| formula | case | functional | remark | result |
|---|---|---|---|---|
| α-cristobalite SiO2(101) with 4.9 single silanols per nm² | C atom (in C9H22N3, which has no bond to the surface; bonded to 3 H and C; one of 4 alike) of reacted N,N'-diisopropyl-N'',N''-dimethylguanidine (turned into C9H22N3 (with H from the slab, with no bond to the surface)), coverage 0.61 per nm² | PBEsol ΔSCF on r2SCAN+rVV10 geometries | not checked against measurements; other products may be lower | core-level C 1s binding-energy shift (relative to C bonded to 3 H and C in gaseous Hguan, a mean over 4 such atoms) 0.58 eV |
| bare m-ZrO2(-111) surface | C atom (bonded to 2 H, N and C, and to Zr of the surface) of intact adsorbed Zr(NEtMe)4, 0.75 nm⁻² coverage | PBEsol ΔSCF on r2SCAN+rVV10 geometries | not checked against measurements | ΔBE C 1s vs. C bonded to 2 H, N and C in Zr(NEtMe)4(g) -0.11 eV |
| hydroxylated (0001) surface of wurtzite ZnO with 5.6 bridging OH groups per nm² | C atom (in C6H18N3Zr; bonded to 3 H and N; one of 6 alike) of the adsorbed product of the step O-H* + Zr(NMe2)4 → O-Zr(NMe2)3* + HNMe2, 0.92 nm⁻² coverage | r2SCAN ΔSCF on r2SCAN+rVV10 geometries | not checked against measurements; the slab has an unscreened polarization field; the product may have lower forms | C 1s chemical shift relative to C bonded to 3 H and N in gaseous tetrakis(dimethylamido)zirconium, averaged over 8 such atoms -2.25 eV; initial-state part of the C 1s shift (relative to C bonded to 3 H and N in gaseous Zr(NMe2)4, a mean over 8 such atoms) -1.00 eV; ΔEFS(C 1s) relative to C bonded to 3 H and N in gaseous Zr(NMe2)4, averaged over 8 such atoms -1.25 eV |
| bare monoclinic HfO2(001) | C atom (bonded to 3 H and Si; one of 3 alike) of intact adsorbed SiMe4, coverage 0.95 per nm² | r2SCAN ΔSCF on r2SCAN+rVV10 geometries | not checked against measurements; the surface is metastable, as it has a lower form | core-level C 1s binding-energy shift (relative to C bonded to 3 H and Si in gaseous SiMe4) -0.07 eV; initial-state part of the C 1s shift (relative to C bonded to 3 H and Si in gaseous SiMe4) 0.76 eV; final-state (screening) part of the C 1s shift (relative to C bonded to 3 H and Si in gaseous SiMe4) -0.83 eV |
| bare Co(0001) surface | C atom (in C6H15NSi; bonded to H, N and 2 C; one of 2 alike) of reacted SiH3(NiPr2) (split into C6H15NSi (on Co) and 2 × H (on Co)), 1.19 nm⁻² coverage | PBEsol ΔSCF on r2SCAN+rVV10 geometries | not checked against measurements; other products may be lower; the hole is probably overscreened in this small cell | core-level C 1s binding-energy shift (relative to C bonded to H, N and 2 C in gaseous SiH3(NiPr2), after adding the adsorbate-free surface's work function) -0.35 eV |
| Si(100)-(2×1) with every dimer capped by one OH and one H, the OH groups aligned on one side of the row | C atom (in C4H8O; bonded to 2 H and 2 C; one of 2 alike) of reacted butanal (inserted into a surface Si-Si bond), 0.85 nm⁻² coverage | HSE06 ΔSCF on r2SCAN+rVV10 geometries | not checked against measurements; the surface is metastable, as it has a lower form; other products may be lower | core-level C 1s binding-energy shift (relative to C bonded to 2 H and 2 C in gaseous butanal, a mean over 2 such atoms) -1.55 eV |
| bare Pt(111) surface | C atom (in CH3; bonded to 3 H, and to Pt of the surface) of reacted SiMe3(NHSiMe3) (split into C5H16NSi2 (on Pt) and CH3 (on Pt)), 0.94 nm⁻² coverage | RPBE ΔSCF on r2SCAN+rVV10 geometries | not checked against measurements; other products may be lower | core-level C 1s binding-energy shift (relative to C bonded to 3 H and Si in gaseous SiMe3(NHSiMe3), after adding the adsorbate-free surface's work function) -0.72 eV |
| bare β-Ga2O3(010) | C atom (in C4H10Ga; bonded to 2 H, C and Ga; C-C 1.53 Å, C-Ga 1.96 Å) of reacted GaEt3 (split into C4H10Ga (on O) and C2H5 (on Ga)), coverage 0.73 per nm² | r2SCAN ΔSCF on r2SCAN+rVV10 geometries | not checked against measurements; the surface is metastable, as it has a lower form; other products may be lower | core-level C 1s binding-energy shift relative to C bonded to 2 H, C and Ga in gaseous GaEt3 0.12 eV; initial-state C 1s CLS relative to C bonded to 2 H, C and Ga in gas-phase TEGa 1.14 eV; final-state (screening) part of the C 1s shift (relative to C bonded to 2 H, C and Ga in gaseous GaEt3) -1.02 eV |
| SiO2 on a 4H-SiC(1-100) substrate | C atom (bonded to 1 H at 1.10 Å and 3 Si at 1.86 to 1.87 Å; bonded to the added H; 1.1 Å into the 4H-SiC from the interface) at interstitial H (charge 0; spin moment 1 μB; 0.1 Å into the 4H-SiC from the interface) in a stack | r2SCAN ΔSCF on HSE06 geometries | atoms' shifts narrowly missed their lab check; one small model of the interface; the mean of any spin-split line | C 1s binding energy minus its average over interior sites of the 4H-SiC without the defect 0.13 eV |
| pristine p(2×2)-reconstructed Ge(100) with buckled dimers | C atom (bonded to 3 H and C; one of 3 alike) of intact adsorbed GaEt3, 0.78 nm⁻² coverage | HSE06 ΔSCF on r2SCAN+rVV10 geometries | not checked against measurements; at best metastable, as a reacted form is lower | C 1s chemical shift ΔEb against C with 3 H and one C as neighbours in triethylgallium vapour -1.46 eV |
| hydroxylated bixbyite In2O3(111), with 3.4 bridging OH per nm² | C atom (in C9H24HfN3; bonded to 3 H and N; C-N 1.46 Å; one of 2 alike) of the adsorbed product of the step O-H* + Hf(NEtMe)4 → O-Hf(NEtMe)3* + HNEtMe, coverage 0.56 per nm² | PBEsol ΔSCF on r2SCAN+rVV10 geometries | not checked against measurements; the product may have lower forms | core-level shift of C 1s, referenced to C bonded to 3 H and N in isolated Hf(NEtMe)4, mean of 4 such atoms -0.95 eV |
| bare W(110) surface | C atom (bonded to H and 2 C, and to 2 W of the surface; C-C 1.46 to 1.47 Å, C-surface W 2.43 to 2.45 Å; one of 2 alike) of intact adsorbed PhSH, 0.88 nm⁻² coverage | RPBE ΔSCF on r2SCAN+rVV10 geometries | not checked against measurements; at best metastable, as a reacted form is lower | core-level C 1s binding-energy shift (relative to C bonded to H and 2 C in gaseous PhSH, which has several such atoms, after adding the adsorbate-free surface's work function) -0.74 eV |
| bare Rh(111) surface | C atom (in C2H4; bonded to 2 H and C, and to Rh of the surface; one of 2 alike) of the adsorbed product of the step Et* → CH2=CH2* + H* (earlier: Et is adsorbed alone), 1.01 nm⁻² coverage | RPBE ΔSCF on r2SCAN+rVV10 geometries | not checked against measurements; the product may have lower forms | C 1s CLS (reference: C bonded to 3 H and C in C2H6 gas, adsorbate-free surface WF added) -1.98 eV |
| Ru(0001) with 1 ML of H in fcc sites | C atom (in a molecule with no bond to the surface; bonded to 3 H and C; one of 3 alike) of intact adsorbed AlEt3, 0.99 nm⁻² coverage | PBEsol ΔSCF on r2SCAN+rVV10 geometries | not checked against measurements | core-level C 1s binding-energy shift (relative to C bonded to 3 H and C in gaseous AlEt3, after adding the adsorbate-free surface's work function) -1.57 eV |
| amorphous Al2O3 with 7.2 OH per nm² | C atom (bonded to 3 H and N; one of 4 alike) of intact adsorbed Hf(NEtMe)4, coverage 0.45 per nm² | r2SCAN ΔSCF on r2SCAN+rVV10 geometries | not checked against measurements; one small patch, and a learned potential made the glass; the surface is metastable, as it has a lower form; at best metastable, as a reacted form is lower | core-level shift of C 1s, referenced to C bonded to 3 H and N in isolated Hf(NEtMe)4, mean of 4 such atoms -0.21 eV; initial-state part of the C 1s shift relative to C bonded to 3 H and N in gaseous Hf(NEtMe)4, a mean over 4 such atoms 0.43 eV; ΔEFS(C 1s) vs. ⟨C(3 H, N)⟩ over 4 atoms in Hf(NEtMe)4(g) -0.64 eV |
| clean RuAl(110) surface | C atom (in C14H17Ru; bonded to H, 2 C and Ru, and to Ru of the surface) of reacted Ru(EtCp)2 (split into C14H17Ru (on Al and Ru) and H (on Ru)), 1.00 nm⁻² coverage | RPBE ΔSCF on r2SCAN+rVV10 geometries | not checked against measurements; other products may be lower | core-level C 1s binding-energy shift (relative to C bonded to H, 2 C and Ru in gaseous Ru(EtCp)2, the lower in binding energy of 2 such, after adding the adsorbate-free surface's work function) -0.68 eV |
| hexagonal BN | complex formed by beryllium at the boron position and carbon at the boron position (Be(B)–C(B)), at the measured lattice, charge 0, atom: C with 3 N at 1.33 to 1.39 Å, part of the defect | PBEsol ΔSCF on r2SCAN geometries | such values missed their lab check | C 1s binding energy minus that of carbon substituting for nitrogen in charge state -1 8.46 eV |
| bare MgO(100) | C atom (bonded to 2 H, N and C; one of 4 alike) of intact adsorbed SiH2(NEt2)2, coverage 0.57 per nm² | HSE06 ΔSCF on r2SCAN+rVV10 geometries | not checked against measurements | C 1s XPS binding-energy shift from gaseous BDEAS C bonded to 2 H, N and C -1.25 eV |
| Mo(110) with one threefold-site O atom per two top-layer Mo atoms (2×1 periodicity) | C atom (bonded to 2 H and 2 C; one of 2 alike) of intact adsorbed BuNH2, 0.89 nm⁻² coverage | RPBE ΔSCF on r2SCAN+rVV10 geometries | not checked against measurements; the hole is probably overscreened in this small cell | core-level C 1s binding-energy shift (relative to C bonded to 2 H and 2 C in gaseous BuNH2, a mean over 2 such atoms, after adding the adsorbate-free surface's work function) -0.32 eV |
| uncovered (111) face of CoSi2 with a terminal silicon–cobalt–silicon trilayer | C atom (bonded to H and 2 C; one of 3 alike) of intact adsorbed pyridine, 0.91 nm⁻² coverage | r2SCAN ΔSCF on r2SCAN+rVV10 geometries | not checked against measurements | core-level C 1s binding-energy shift (relative to C bonded to H and 2 C in gaseous pyridine, a mean over 3 such atoms, after adding the adsorbate-free surface's work function) -0.50 eV; initial-state part of the C 1s shift (relative to C bonded to H and 2 C in gaseous pyridine, a mean over 3 such atoms, after adding the adsorbate-free surface's work function) 2.07 eV; final-state (screening) part of the C 1s shift (relative to C bonded to H and 2 C in gaseous pyridine, a mean over 3 such atoms, after adding the adsorbate-free surface's work function) -2.57 eV |
| non-crystalline Si3N4 functionalized with NH2 at 4.3 groups/nm² and NH at 4.3 groups/nm² | C atom (bonded to 3 H and N; one of 6 alike) of intact adsorbed ZrCp(NMe2)3, 0.86 nm⁻² coverage | r2SCAN ΔSCF on r2SCAN+rVV10 geometries | not checked against measurements; one small patch, and a learned potential made the glass; the surface is metastable, as it has a lower form; partly dissociated, with a bond stretched by over 18%; a bond of the surface opens | C 1s binding energy shift with respect to C bound to 3 H and one N in gas-phase CpZr(NMe2)3 -0.57 eV; initial-state part of the C 1s shift (relative to C bonded to 3 H and N in gaseous ZrCp(NMe2)3) 0.24 eV |
| bare Cu(100) | C atom (bonded to 2 H, C and S) of intact adsorbed EtSH, coverage 0.99 per nm² | RPBE ΔSCF on r2SCAN+rVV10 geometries | not checked against measurements | core-level C 1s binding-energy shift (relative to C bonded to 2 H, C and S in gaseous EtSH, after adding the adsorbate-free surface's work function) -1.62 eV |
| gaseous benzenethiol (PhSH) | C atom (bonded to H and 2 C; C-C 1.39 Å; the higher in binding energy of 2 such; one of 2 alike), isolated gas-phase molecule | all-electron r2SCAN ΔSCF on r2SCAN+rVV10 geometries | - | ΔEB(C 1s) relative to C bound to 4 H in CH4(g) -0.49 eV |
| fluorinated bixbyite Y2O3(111) with a bridging fluorine density of 3.1 × 10¹⁴ cm⁻² | C atom (in C3H9Si; bonded to 3 H and Si; C-Si 1.85 Å) of reacted SiMe3Cl (split into C3H9Si (on O) and Cl (on Y)), 0.52 nm⁻² coverage | HSE06 ΔSCF on r2SCAN+rVV10 geometries | not checked against measurements; other products may be lower | ΔBE(C 1s) vs. C bonded to 3 H and 1 Si in Me3SiCl(g) -1.16 eV |